Simulation summary

When the etch step (*N)2(*NH)SiCl + HF(g) → (*N)2SiClF + *NH2 (HF breaking the Si-N back bond (to *NH)) on β-Si3N4(0001) with a mixed termination of 6.0 NH and 6.0 Cl per nm² (cell area 1.50 nm²) is calculated with r2SCAN+rVV10 (remark: not checked against measurements; other bonds change too), the ΔEr for the best of the sites examined (separated reactants to product) is 1.30 eV. We ran DD-r2SCAN on lanthanum-site bismuth in hexagonal La2O3 (total spin moment of 0 μB in the 0 charge state and 1 μB in the -1 charge state, with a metastable structure in the 0 charge state) (remark: one charge is never the lowest (negative U); such values missed their lab check) and found that its reorganisation energy λ for q = 0, starting at the q = -1 equilibrium geometry is 1.51 eV, its HR factor, q = 0, starting at the q = -1 geometry is 63, its effective vibrational energy ħΩ of the charge 0 state along the 0/-1 configuration coordinate is 21 meV and its effective vibrational energy ħΩ of the charge -1 state along the 0/-1 configuration coordinate is 22 meV. When hafnium-site sodium in HfB2 [#191] is calculated with DFT (r2SCAN) (remark: not checked against measurements; may not be converged with the cell's size), the Na impurity formation energy, referenced to bulk Na and bulk Hf is 3.86 eV. We ran HISS on substitutional Cl on the O site in amorphous Ga-Zn-O (Ga:Zn = 1:5) (averaged over sites) (remark: a learned potential made the glass; not checked against measurements) and found that its Fermi level, counted upwards from the conduction band minimum, at which the ion takes two electrons and parts into a neutral O vacancy and a distant ion (charge +1) is -0.10 eV. We ran DFT (r2SCAN) on an O atom (bonded to 3 Ga; 2.43 Å from the defect) at interstitial H (charge -1; as H on metal; nearest metals Ga at 1.6 Å, Ga at 2.3 Å, Ga at 2.8 Å, Ga at 2.9 Å and Zn at 3.0 Å) in amorphous Ga-Zn mixed oxide with a molar Ga-to-Zn ratio of 5:1 (remark: not checked against measurements; a learned potential made the glass; usually not the lowest form at this charge; without the cell's charged background, about 0.2 eV higher per unit of positive charge; with the core hole its sign may differ) and found that its O 1s XPS binding energy shift (initial-state approximation) referenced to the mean of all O sites in the defect-free film is 0.07 eV and its initial-state chemical shift of the O 1s XPS binding energy from the same atom's defect-free value is -0.13 eV. We ran HSE06 (partly with r2SCAN force constants) + T-matrix on arsenic-site boron in GaAs (defect charge of -2) (remark: not checked against measurements; the defect's scattering is probably a little low; a charged defect's resonance can depend on the cell's size) and found that its minimum resonant phonon-scattering frequency, sharp or broad, from the phase shifts δ(ω) is 3.6 THz. When an O vacancy with one H inside, in amorphous SnZnO (cation ratio Sn:Zn = 1:1) (EF at the CBM, chemical potentials referenced to ½O2 and ½H2) is calculated with DD-PBE0 (remark: a learned potential made the glass; not checked against measurements), the σ(E_f) over sites, q = +1 is 0.54 eV. We ran DFT (PBEsol) on diffusion of Zr along the Cu(111)–Ru(0001) coincidence boundary (13:12 coincidence cell, rotation angle 16.1°, Ru strained by -2.7% and -2.7%) (remark: the same calculation in r2SCAN missed its lab check; an idealized interface) and found that its ΔE_seg (reference: most stable solute site in bulk Cu, negative = segregation favored) is -1.05 eV.